First-principles data

Q: What does PBEsol give for Hf2Zr2NbN5 (space group Imm2)?
A: The lattice parameter along the a axis is 3.175 angstrom, the unit-cell edge length b is 4.505 angstrom, the unit-cell parameter c is 15.91 angstrom, the D_calc is 10.25 g/cm³, the mean nearest-neighbor separation is 2.228 angstrom and the minimum atomic pair distance r_min is 2.198 angstrom.

Task: estimate the r2SCAN+D3(BJ) result for neutral interstitial vanadium in KVS2O8 (space group R-3) (36-atom cell).
Answer: net spin magnetic moment per cell 11 μ_B and maximum atom-resolved spin moment 2.269 μ_B

Task: estimate the r²SCAN result for a Li substitutional on Mg (4-fold site) in Mg3Nb6O11 (space group P-3m1) (1 in 9).
Answer: substitutional energy 1.12 eV

Task: estimate the HSE06 result for an As substitutional on Sb (6-fold site) in Sb4Te3 (space group R-3m) (1 in 28) (remark: doubtful).
Answer: computed max. energy gap near EF 0.278 eV and computed energy of the lowest unoccupied state relative to the highest occupied state 0.278 eV

Task: estimate the r²SCAN result for a neutral O vacancy (4-fold site) in CsFeMo2O8 (space group P-3) (36-atom cell) (remark: not the ground state).
Answer: maximum atom-resolved spin moment 3.952 μ_B

Q: What does r²SCAN give for a Cu substitutional on Cd (site 4 of 4) in Cd6SeTe5 (space group R3) (1 in 12)?
A: The lattice parameter along the a axis is 7.844 angstrom, the unit-cell parameter c is 22.48 angstrom, the mean distance between the dopant and its 4 nearest neighbours is 2.588 angstrom and the relative variation of the volume per atom is -2.830 %.

Task: estimate the r²SCAN result for Ga substituting for B (site 4 of 5) in In2B5N7 (space group Cm) (1 in 15).
Answer: substitutional energy 1.14 eV

Q: What does HSE06+D3(BJ) give for HfSn3S6Se2 (space group P3m1)?
A: The computed max. energy gap near EF is 1.136 eV and the computed energy of the lowest unoccupied state relative to the highest occupied state is 1.136 eV.

Task: estimate the BEEF-vdW result for a neutral Ni vacancy in Nb3Ni (space group Pm-3n) (32-atom cell, Ni-rich) (remark: doubtful: it includes the strain energy of another functional's geometry).
Answer: formation energy 3.29 eV

Task: estimate the r²SCAN result for an O substitutional on N (site 1 of 2) in Hf8C3As2N3 (space group P-3m1) (16.7% O).
Answer: lattice parameter along the a axis 3.332 angstrom, unit-cell parameter c 22.74 angstrom, mean distance between the dopant and its 6 nearest neighbours 2.368 angstrom and relative variation of the volume per atom 0.220 %

Task: estimate the PBEsol result for a vanadium substitutional on Ti in Hf5TiN6 (space group P-6m2) (1 in 4).
Answer: N(E) within ~0.4 eV of EF 0.269 states/eV per atom

Task: estimate the PBEsol result for Fe4Pd4Ni(001) (space group I4/mmm) (3.6 Å film).
Answer: electron work function 4.75 eV

Q: What does mBEEF give for an I substitutional on Se in ScSe (space group P-6m2) (1 in 18) (remark: doubtful: it includes the strain energy of another functional's geometry)?
A: The substitutional energy is 1.85 eV.

Q: What does CAM-B3LYP give for a Sb substitutional on Ag in AgNCO (space group P21/m) (1 in 8) (remark: doubtful)?
A: The computed max. energy gap near EF is 3.959 eV.

Q: What does SOGGA give for Ru5Rh(11-20) (space group P-6m2) (4.0 Å film)?
A: The N(E) within ~0.2 eV of EF is 1.627 states/eV per atom.

Q: What does r²SCAN give for YScAlN3 (space group P3m1)?
A: The computed max. energy gap near EF is 0.472 eV and the computed energy of the lowest unoccupied state relative to the highest occupied state is 0.472 eV.